{"compound": "Cs2CaTa6Cl18", "space_group": "R-3", "method": "DFT-r2SCAN", "atomic volume [Å3/atom]": 25.1}
{"compound": "CaN2I2", "space_group": "C2/m", "method": "r2SCAN+rVV10", "enthalpy of formation [eV/atom]": -1.11}
{"compound": "Mg2Ir3PdSi4", "space_group": "P-4m2", "method": "DFT-r2SCAN", "average atomic basin volume of magnesium from Bader analysis [Å3]": 6.3, "average atomic basin volume of palladium from Bader analysis [Å3]": 18.1, "average atomic basin volume of iridium from Bader analysis [Å3]": 27.5, "average atomic basin volume of silicon from Bader analysis [Å3]": 11.1}
{"compound": "LaIr2Al3", "space_group": "P6/mmm", "method": "DFT-r2SCAN", "small-sphere absorption in water over the 400–700 nm range [μm²/μm³]": 21, "small-sphere absorption in water over the 700–1350 nm range [μm²/μm³]": 6.3}
{"compound": "C12H9Cl2N3O4", "space_group": "P-1", "method": "r2SCAN+rVV10", "distance to the convex hull [meV atom⁻¹]": 245, "cohesive energy [eV/atom]": 5.07, "ρ [g/cc]": 1.75}
{"compound": "Y7Pt2Se2", "space_group": "Imm2", "method": "DFT-r2SCAN", "single-crystal elastic constant C44 [GPa]": 26.9, "single-crystal elastic constant C55 [GPa]": 41.2, "single-crystal elastic constant C66 [GPa]": 46.2}
{"compound": "KLiPdF6", "space_group": "P312", "method": "DFT-r2SCAN", "distance to the convex hull [meV atom⁻¹]": 15, "cohesive energy [eV/atom]": 3.61, "ρ [g/cc]": 3.26}
{"compound": "Cr2FeNi", "space_group": "Pmmm", "method": "DFT-r2SCAN", "enthalpy of formation [eV/atom]": 0.13}
{"compound": "GdCoSnH2", "space_group": "P63/mmc", "method": "DFT-r2SCAN", "atomic volume [Å3/atom]": 13.4}
{"compound": "Rh4AuIn3", "space_group": "P4/mmm", "method": "DFT-r2SCAN", "incompressibility [GPa]": 178}
{"compound": "DyZrSb", "space_group": "I4/mmm", "method": "r2SCAN+rVV10", "enthalpy of formation [eV/atom]": -0.96}
{"compound": "CaHfSb2", "space_group": "R-3m", "method": "r2SCAN+rVV10", "Im ε_inter at ħω = 3 eV": 9.7, "Im ε_inter at ħω = 5 eV": 9.9}